Calculated properties

r2SCAN+rVV10//rev-vdW-DF2 gives the surface reaction CNCO_ads → CN_ads + CO_ads over Ru(10-15) (remark: the same calculation in rev-vdW-DF2 missed its lab check; no saddle was found on the path) a maximum energy along the proposed reaction path, relative to the adsorbed reactant of 0.00 eV.

rev-vdW-DF2 predicts that the dissociation of adsorbed AlHBr into adsorbed AlH and Br on Mo(110) (remark: this method missed its lab check; a bond is so stretched that an adsorbate may be little more than its pieces; no saddle, as the path falls straight to the products) has a maximum energy along the proposed reaction path, relative to the adsorbed reactant of 0.00 eV.